Within PET-OMat-S (machine-learned potential), SnGe3S2Se2 (space group R3m) (remark: without LO-TO splitting) is found to have a top optical phonon of 260 cm-1.